We ran r2SCAN on WTeO6 (Cmmm) (-0.8% biaxial strain in the (100) plane) and found that its cell length a is 7.332 Å, its lattice constant b is 12.57 Å, its c is 7.507 Å, its D_calc is 5.865 g/cm3, its avg. NN distance r_NN is 1.883 Å and its shortest center-to-vertex distance in the O coordination polyhedron is 1.874 Å.

We ran r2SCAN on VMnFeGa (P-43m) (remark: doubtful) and found that its ΔE_f is -0.20 eV/atom.

We ran HISS on CoN5Zr4 (No. 87) (antiferromagnetic order between adjacent (001) planes) and found that its theoretical bandgap is 0.00 eV.

We ran r2SCAN+rVV10 on C10H14N4NiO10 (No. 2) (at p = 2 GPa) and found that its magnetization M is 0.05 μ_B/atom.

When Cl6KNaPu (No. 8) ((001) biaxial strain, ε_∥ = +3%, ε_⊥ = 0) is calculated with BEEF-vdW, the magnetization M is 0.44 μ_B/atom.

We ran WC on Ag3Ba2Sn4Zn (No. 115) (remark: doubtful: it includes the strain energy of another functional's geometry) and found that its ΔE_f is -0.44 eV/atom.

When lead zirconium oxide (PbZrO3) (No. 55) is calculated with HSE06, the longest center-to-vertex distance in the Zr coordination polyhedron is 2.218 Å.

When AsGa3InSb3 (No. 25) is calculated with HSE06, the theoretical bandgap is 0.48 eV.

When Br5Na3Rb2 (No. 12) (uniaxially strained by +1% along [001], zero transverse strain) is calculated with r2SCAN, the avg. NN distance r_NN is 3.006 Å.

When Al5FeHf (No. 123) ((110) biaxial strain, ε_∥ = -3.6%, ε_⊥ = 0) is calculated with HSE06 (remark: doubtful: the average over energy may be far from the value at the Fermi level itself, and can even change the other way), the electronic DOS in a window of about ±0.2 eV centered on the Fermi energy is 0.269 states/eV per atom.

We ran PBEsol on Ni2CuSn (P4/mmm) (remark: without LO-TO splitting) and found that its ω_max(Γ) is 245 cm⁻¹.

We ran GAM on HgPb3Se2Te2 (No. 38) and found that its median optical excitation energy is 2.413 eV.

When CoMgTi2 (No. 216) is calculated with PBEsol, the mean atomic volume is 14.8 Å^3/atom.

When Al2As5Ga3 (No. 44) is calculated with PBEsol, the mean atomic volume is 22.8 Å^3/atom.

We ran r2SCAN on LaNiRuSn2 (No. 129) and found that its mean atomic volume is 21.0 Å^3/atom.

When Pd4Ti3 (No. 139) is calculated with vdW-DF-cx, the theoretical bandgap is 0.00 eV.

When CoNi4Pt3 (No. 12) is calculated with HSEsol, the theoretical bandgap is 0.00 eV.

When mercury dichloride (HgCl2) (No. 225) is calculated with rev-vdW-DF2 (remark: doubtful: two programs disagree under rev-vdW-DF2), the ΔE (vs. Pnma phase) is 237.3 meV/atom.

We ran PBEsol on AgRu8 (No. 139) and found that its D_calc is 11.96 g/cm3, its avg. NN distance r_NN is 2.571 Å, its cell length a is 9.675 Å, its c is 2.719 Å and its average Ru-site bond length (10 nearest neighbors) is 2.660 Å.

When RbLaO2 (R-3m) is calculated with PBEsol0, the theoretical lowest direct band-gap energy E_dir is 5.483 eV.

We ran LDA on ZrVMoGa4 (I-4m2) and found that its theoretical bandgap is 0.00 eV.

We ran PBEsol on AgGe (No. 191) and found that its ΔE_f is 0.33 eV/atom.

Experiment gives unstrained In2S8Zn5 (hexagonal) a band gap of 2.84 eV. When In2S8Zn5 (No. 119) (+1.6% [110] uniaxial strain) is calculated with HSE06, the theoretical bandgap is 2.62 eV.

We ran PBEsol on MgNi6Ga (P4/mmm) and found that its elastic tensor component C13 is 150.4 GPa, its elastic tensor component C33 is 232.5 GPa, its elastic tensor component C44 is 124.2 GPa, its highest spin moment of any atom is 0.375 Bohr magnetons, its ν_H is 0.303 and its longitudinal sound velocity v_l (polycrystalline) is 5.878 km s⁻¹.